First-principles data

## Sc3ON2 (Immm)
r2SCAN results
net magnetic moment μ: 0.00 Bohr magnetons per atom

## BaAg8 (Cmcm), (010) surface
PBEsol results
work function Φ: 3.56 eV

## NaLiYScSeS<sub>3</sub> (R3m)
r2SCAN results
V/N: 21.0 Å3/atom

## luzonite-type InGa<sub>3</sub>N<sub>4</sub> (111)
r2SCAN+rVV10 results
remark: may be polar
γ<sub>surf</sub>: 2.29 J m⁻²

## Cd<sub>2</sub>Sb<sub>2</sub>O<sub>4</sub>IBr (Pm)
Meep, on r2SCAN+rVV10 with the gap of HSE06 results
extinction ratio of the wire grid at 193 nm: 35.2 dB
optical transmission through the wire-grid polarizer (WGP) at 193 nm: 24 %

## Na3TlPd10Se12 (Amm2), temperature: 300
Boltzmann equation in PET-MAD, on a structure that the potential relaxed and DFT didn't results
average κ<sub>L</sub> at 300 K (MLIP, BTE): 0.79 W/m-K
lattice thermal conductivity along the most conductive direction at 300 K from the Boltzmann transport equation with a machine-learned potential: 0.85 W/m-K
min. principal κ<sub>L</sub> (300 K, BTE, MLIP): 0.74 W/m-K
κ<sub>ph</sub> anisotropy ratio (max/min, 300 K, MLFF + BTE): 1.15
average isotopically pure lattice thermal conductivity at 300 K (BTE, machine-learning potential): 0.80 W/m-K
MLIP-predicted mean relative line width of the phonon modes at 300 K from the Peierls-Boltzmann equation: 4.16 %

## Ta2Nb4GaAl3 (P21)
r2SCAN+rVV10 results
E<sub>form</sub>: -0.32 eV per atom

## K<sub>8</sub>Bi<sub>3</sub>Ta<sub>5</sub>O<sub>24</sub> (Pm-3m)
r2SCAN results
bulk modulus B<sub>0</sub>: 173 GPa

## Hg<sub>2</sub>CdZnTe<sub>4</sub> (I-42m)
r2SCAN+rVV10 results
mass density: 6.88 g/cc
energy above the convex hull of competing phases: 6 meV/atom
cohesive energy: 2.15 eV per atom

## CsCuPTeSe2 (P21/c)
r2SCAN results
V/N: 31.4 Å3/atom

## Cs<sub>2</sub>CdGeTe<sub>4</sub> (Fddd)
r2SCAN+rVV10 results
bulk modulus B<sub>0</sub>: 13 GPa

## Ti<sub>2</sub>InC (R-3m), spin-orbit: if heavy
phonons alone in r2SCAN, at 300 K results
electron-phonon resistivity ρ<sub>e</sub>-ph at T = 300 K: 13.92 micro-ohm cm
electronic mean free path ℓ at T = 300 K from r²SCAN, with any spin–orbit coupling correction included: 14.4 nm
measured: Ti2InC (P63/mmc): resistivity 20 μΩ cm (300 K)

## ScSbO<sub>4</sub> (Cmmm), temperature: 300
Boltzmann equation in r2SCAN results
mean κ<sub>lat</sub> at T = 300 K obtained by solving the phonon Boltzmann equation with r2SCAN force constants: 34.41 W/m-K
worst-direction phonon thermal conductivity k<sub>ph</sub> at 300 K (Boltzmann transport, r2SCAN): 20.15 W/m-K
κ<sub>ph</sub> anisotropy ratio (max/min, 300 K, r2SCAN-BTE): 2.60
mean phonon Γ/ω at 300 K (r2SCAN BTE): 0.94 %
wave-like tunneling fraction of the lattice thermal conductivity at 300 K from the Boltzmann transport equation with r2SCAN: 0.78 %

## C5A3 (pentacalcium trialuminate)
Boltzmann equation in the hybrid HSE06 results
off-diagonal fraction κ<sub>OD</sub>/κ<sub>L</sub> at 300 K from phonon Boltzmann transport at the HSE06 level: 32.00 %
mode-averaged relative phonon linewidth ⟨Γ/ω⟩ (HSE06 + BTE, 300 K): 2.40 %

## Tb2ScNi6Al9 (P6/mmm)
r2SCAN results
E<sub>form</sub>: -0.69 eV per atom

## GaAl<sub>2</sub>Si<sub>2</sub>C<sub>2</sub>N<sub>3</sub> (Imm2)
r2SCAN results
calculated electronic band gap: 2.39 eV